Q: What does r²SCAN+rVV10 give for double perovskite Ba2InSbO6?
A: The formation enthalpy is -2.50 eV per atom.

Q: What does r²SCAN with spin-orbit coupling give for As3Te2S (P-3m1, No. 164)?
A: The signed inversion gap at the r2SCAN level (positive if normal, negative if inverted) is -0.25 eV.

Q: What does r²SCAN, from the optical spectrum give for Ti5Ru (C2/m, No. 12)?
A: The free-carrier plasma frequency ωp is 3.12 eV.

Q: What does Eliashberg theory (on r²SCAN's linear response, with PBEsol's spin-orbit correction) give for α-WB?
A: The ξ0 (clean limit, r2SCAN + any SOC correction) is 477 nm, the λ × mean-squared phonon energy is 655.9 meV² and the logarithmic average phonon frequency ω_log in r2SCAN, including any spin-orbit correction is 24.6 meV.

Task: estimate the r²SCAN+U result for Fe3Si2O8 (P21/c).
Answer: density ρ 4.08 g/cm^3 and E_compound − E_competing phases 44 meV atom⁻¹
Experimentally, it has a density of 3.967 g/cm³ (laihunite, directly measured, natural mineral).

Task: estimate the DFT (r2SCAN) result for HfMoO4 (Cmmm, No. 65).
Answer: volume 12.0 A^3/atom

Q: What does DD-RSH-CAM with spin-orbit coupling give for Tl2HgSiSe4 (I-42m, No. 121)?
A: The calculated Eg^dir − Eg (DD-RSH-CAM) is 0.01 eV.

Task: estimate the r²SCAN+rVV10 result for SrAu2SiSe4 (I222, No. 23).
Answer: formation enthalpy -0.78 eV per atom

Task: estimate the DFT (r2SCAN) result for TlGaO2 (Ima2, No. 46).
Answer: magnetic moment per atom 0.00 μB per atom

Q: What does r²SCAN+rVV10 give for ZrAuIn (F-43m, No. 216)?
A: The formation enthalpy is -0.60 eV per atom.

Task: estimate the DFT (r2SCAN) result for HgSnS3 (C2221).
Answer: r2SCAN-calculated ε_inf 6.11

Q: What does DFT (r2SCAN) give for Li8GeO6 (P63cm, No. 185)?
A: The bulk modulus is 81 GPa.

Task: estimate the DFT (r2SCAN) result for Ta3GaC (Pm-3m, No. 221).
Answer: calculated bandgap 0.00 eV

Q: What does DFT (r2SCAN) give for Nb2Mo2C3 (C2/m, No. 12)?
A: The plasma frequency anisotropy ωp,mid/ωp,max along the principal axes is 0.99, the planar-surface αs is 41 %, the visible light transmittance of a film 10 nm thick is 17 %, the −Re(ε)/Im(ε) at a wavelength of 633 nm is 0.00, the reflectance (633 nm) is 56 % and the variation of reflectance R with polarisation at 633 nm is 10 points.

Task: estimate the DFT (r2SCAN) result for Sc4In2O9(01-11) (P-3c1, No. 165).
Answer: γ_surf 1.60 J/m²

Q: What does DFT (r2SCAN) give for the (010) surface of BaPd5P3 (Cmcm)?
A: The γ_surf is 0.93 J/m².